{"formula": "decomposition of surface-bound SiH₂Cl₂ to surface-bound SiH₂Cl and Cl on Si-terminated IrSi(011) (b < a < c) bearing an Si precoverage of 7.6 per nm²", "case": "surface cell area 1.57 nm²", "xc": "harmonic transition-state theory on rev-vdW-DF2", "remark": "this method missed its lab check on clean surfaces' barriers", "log10 k_fwd (s⁻¹) at 200 °C": 7.1, "log10 k_fwd (s⁻¹) at 300 °C": 7.9, "log10 k_fwd (s⁻¹) at 400 °C": 8.5, "log10 of the reactive sticking probability at 300 °C": -4.3}
{"formula": "a-InGaZnO (In:Ga:Zn = 2:3:1)", "case": "O atom (bonded to 1 In and 2 Ga; 2.79 Å from the defect) at an O vacancy with one H 2.1 Å away (charge -1; as H on metal; the missing O was bonded to 1 In and 2 Ga; the metals nearest to the vacant site are Ga at 1.6 Å, Ga at 1.6 Å, In at 2.3 Å, Ga at 3.5 Å and Ga at 3.8 Å)", "xc": "HSE06 on r²SCAN geometries", "remark": "such values missed their lab check; a learned potential made the glass; metals trap two of the electrons, and in HSE06 such forms are almost never as stable as charge +1", "oxygen-17 quadrupolar coupling C_Q [MHz]": 5.40}
{"formula": "A-type La₂O₃", "case": "O–Al complex (Oᵢ–Al_La), charge +1, spin 1/2, about C1 symmetry, nucleus: La with 7 O at 2.34 to 2.72 Å, 4.79 Å from the atom with the most spin", "xc": "DD-PBE0 on HSE06 geometries", "spin-up minus spin-down electron count in the atom's Voronoi cell [electrons]": 0.004}
{"formula": "monoclinic ZrO₂", "case": "Ta–Ca complex (TaZr–CaZr), charge -2, spin 1/2, about C1 symmetry, nucleus: Zr with 7 O at 2.07 to 2.27 Å, 3.46 Å from the atom with the most spin", "xc": "PBEsol on HSE06 geometries", "remark": "hardly checked against measurements for such a metal; the isotropic part lacks core polarization", "b(⁹¹Zr) (axial hf coupling, A∥ = a + 2b) [MHz]": -1.10}
{"formula": "gas-phase ReCl₅ + Zn(C₂H₅)₂ ligand-exchange product complex before dissociation into Re(C₂H₅)Cl₄ and Zn(C₂H₅)Cl", "case": "spin triplet", "xc": "ωB97X-D3(BJ)", "Cl–Zn Mayer bond order (shorter extra bond linking the reactants)": 0.43, "Cl–Zn bond length for the longer additional bond between the two reactants [Å]": 2.51, "Cl–Zn Mayer bond order (longer extra bond linking the reactants)": 0.33, "Σq_Hirshfeld (atoms of reactant 1) [e]": -0.37, "excess of spin-up over spin-down electrons on the first reactant's atoms": 1.99}
{"formula": "sinoite (Si₂N₂O)", "case": "F atom occupying an O lattice site (FO), total magnetic moment 1 μB for q = 0 and 0 μB for q = -1, metastable configuration at q = -1", "xc": "r2SCAN meta-GGA", "remark": "one charge is never the lowest (negative U); such energies were too low in their lab check", "vertical emission energy for recombination of a conduction band electron with the defect in charge state 0 [eV]": 0.24, "E_abs for electron photoemission to the conduction band from q = -1 (vertical) [eV]": 3.02, "classical (Franck-Condon) emission energy for radiative hole capture at charge -1 [eV]": 2.60, "vertical photoionization energy for hole emission from charge state 0 [eV]": 5.39}
{"formula": "aqueous conversion of [Ce(C2H4O7P2)(H2O)4]⁻ (capped trigonal prismatic, doublet, ligand bound by 3 phosphoryl O, protonated at alcohol O) to [Ce(C2H5O7P2)(OH)(H2O)3]⁻ (octahedral, doublet, ligand bound by 2 phosphoryl O, protonated at alcohol O and phosphoryl O)", "case": "balanced by liquid water; ligand, in any protonation state: 1-hydroxyethane-1,1-diphosphonate", "xc": "ωB97M-V/SMD//B3LYP-D4 with 12 explicit outer waters and a learned potential's vibrations", "remark": "not checked against measurements; unsure by about 10 kJ/mol", "standard Gibbs energy change (ΔG°, 25 °C) [kJ mol⁻¹]": 53.0}
{"formula": "c-In₂O₃", "case": "Ir atom occupying an In lattice site (IrIn), charge +2, spin 1, on the In site with 6 O at a mean 2.18 Å, about Ci symmetry, nucleus: Ir with 6 O at 1.90 to 2.02 Å, part of the defect and with the most spin", "xc": "HSE06 hybrid DFT", "spin-up minus spin-down electron count in the atom's Voronoi cell [electrons]": 1.258, "site-projected net spin of s character (PAW sphere) [electrons]": 0.082, "p-orbital spin population in the atom's PAW sphere [electrons]": 0.008, "atomic d spin population ρ_d (PAW sphere) [electrons]": 1.270}
{"formula": "unpassivated GaN(101̄0) surface", "case": "etch step *Ga + *NH2 + HBr(g) → *Ga-Br + NH3(g) (HBr turning NH2 into NH3; once the site has reacted with 2 HBr), 0.99 nm² surface cell", "xc": "r²SCAN+rVV10", "remark": "not checked against measurements", "overall reaction energy (isolated reactants to isolated products) [eV]": 0.33}
{"formula": "the aqueous cleavage of the Si-O bond of Si(OH)3-OSi(OSiH3)3 (a cluster model of SiO2) by H3PO4", "case": "3 further explicit waters, etchant at 1 mol/L, associative path", "xc": "ωB97M-V/SMD//B3LYP-D4", "remark": "this method missed its lab check", "ΔG‡(25 °C, largest rise from reactants or any earlier minimum) [kJ mol⁻¹]": 64.2, "log10 of the reaction rate per bond in 1/s from the Eyring equation at 25 °C with 1 M etchant": 1.6, "common logarithm of the per-bond second-order rate constant k_2 in L mol⁻¹ s⁻¹ (Eyring theory, 25 °C, infinite dilution)": 1.6}
{"formula": "4H-SiC", "sg": "P6₃mc, hexagonal", "case": "N–Cl complex (NC–ClC), 4H polytype, charge +1, spin 1/2, on the hexagonal site of C and the hexagonal site of C, about C1 symmetry, nucleus: N with 3 Si at 1.75 to 1.78 Å, part of the defect, 5.06 Å from the atom with the most spin", "xc": "HSE06 hybrid DFT", "isotropic ¹⁴N hfcc [MHz]": 0.26, "¹⁴N dipolar HFCC A_dip (A∥ = A_iso + 2A_dip) [MHz]": 0.06, "quadrupolar coupling constant C_Q for nitrogen-14 [MHz]": -2.17, "EFG asymmetry parameter η": 0.17, "spin-up minus spin-down electron count in the atom's Voronoi cell [electrons]": 0.002}
{"formula": "one Cr atom on free-standing single-layer trigonal-prismatic (1H) MoS₂ with one top-face S vacancy, at 6% biaxial tensile strain", "case": "binding site reached from above the sheet", "xc": "r²SCAN+rVV10", "remark": "this method missed its lab check", "height relative to the layer mid-plane (negative below) [Å]": 1.71}
{"formula": "low-cristobalite SiO₂(101) (OCH₃ coverage: 4.9 nm⁻²)", "case": "band of the Si-O stretch of O bonded to C and Si (mixed with the O-C stretch of CH3 bonded to O; motion of the slab's own bonds; 8 modes per cell), cell area 1.6 nm²", "xc": "DFT (PBEsol)", "remark": "such values missed their lab check in r2SCAN+rVV10; less sure, as it couples to atoms that were held", "ω_harm (intensity-weighted mean) [cm-1]": 819}
{"formula": "Ni(111) with an adatom", "case": "reaction Ni(CO)4* → Ni(CO)4(g) at the added Ni atom (originally bonded to 3 Ni), 1.30 nm² cell", "xc": "rev-vdW-DF2//r²SCAN+rVV10", "remark": "not checked against measurements; a state may be metastable", "etch product desorption energy [eV]": 2.60}
{"formula": "reaction Si3H8* → SiH3SiH2* + SiH3* on Co/Si-terminated CoSi(100) precovered with 1.9 (EtCp) per nm²", "case": "surface cell area 1.56 nm²", "xc": "harmonic transition-state theory on rev-vdW-DF2", "remark": "this method missed its lab check on clean surfaces' barriers; it may split as it lands", "log10 k_fwd (s⁻¹) at 200 °C": 8.3, "log10 k_fwd (s⁻¹) at 300 °C": 9.1, "log10 k_fwd (s⁻¹) at 400 °C": 9.6}
{"formula": "a-InGaZnO (In:Ga:Zn = 1:1:4)", "case": "Zn atom (bonded to 5 O; 2.66 Å from the defect) at interstitial H (charge +1; as a hydroxyl; nearest metals Zn at 2.4 Å, Zn at 2.5 Å, Zn at 2.5 Å, Zn at 2.7 Å and In at 3.2 Å)", "xc": "HSE06 on r²SCAN geometries", "remark": "such values missed their lab check; a learned potential made the glass", "electric quadrupole interaction constant C_Q(⁶⁷Zn) [MHz]": -15.8}